First-principles data

AuCuSn2(010) surface (Imm2), 10.5 Å thick film by PBEsol → nearest-neighbor distance averaged over all atoms 2.632 angstrom, film thickness (nucleus to nucleus) 10.15 angstrom, minimum atomic pair distance r_min 2.473 angstrom
WMo4 (I4/m), (110) surface, 14.8 Å film by r2SCAN → electronic density of states near the Fermi level (within about 0.2 eV) 0.681 states/eV per atom
ordered W0.5Mo0.5O3 (P4cc) by PBEsol → length of lattice vector a 5.197 angstrom, unit cell dimension c 7.949 angstrom
Mg2ZnHgSTe3 (Pmm2) by r2SCAN → highest zone-center phonon frequency of the computed cell 328.3 1/cm
t-zirconium(IV) oxide, niobium atom occupying a zirconium lattice site (Nb(Zr)), 1 out of 8 by HSEsol → calculated largest gap near EF 3.278 eV, calculated highest occupied to lowest unoccupied eigenvalue gap 1.492 eV, cell spin magnetic moment 1 μB, largest atomic spin magnetic moment 0.769 μB [experiment: undoped ZrO2 (tetragonal, P42/nmc): band gap 5.8 eV]
PtPdGeSi(100) surface (Pmn21), 7.1 Å thick film by LDA → work function 4.9 eV
Ca4P2O (I4/mmm), (100) surface, 8.9 Å film by HSE06 → CBM depth below vacuum 1.9 eV
hcp elemental cadmium(0001) surface, 10.6 Å thick film by PBE → specific surface energy 0.2 J m-2 [experiment: Cd (phase not stated): mean surface energy 0.675 J/m² (563 to 573 K)]
2H-aluminum monophosphide(11-20) surface, 7.7 Å thick film by HSE06@PBE → CBM depth below vacuum 3.7 eV
ordered Mg0.5Zn0.5O (R-3m), neutral vacant zinc site (Va(Zn)), biaxially strained by -1.6% in the (0001) plane ({111} in cubic notation), cell of 28 atoms, elemental reference states by PBEsol (remark: doubtful: it includes the strain energy of another functional's geometry) → E_form 5.0 eV
CdZn6O7 (C2/m) by MACE-MPA-0 (machine-learned potential) → G_Hill 55.45 GPa, modulus of elasticity (Hill average) 149.1 GPa
zinc metasilicate (ZnSiO3) (R3c) by PBEsol → calculated band gap 3.7 eV